Calculated properties

formula  space group  method  formation energy [eV per atom]
La₂ZrSn₂  Immm, orthorhombic  GGA-PBEsol  -0.61
Al₅As₄Bi  I4̄, tetragonal  r²SCAN  -0.48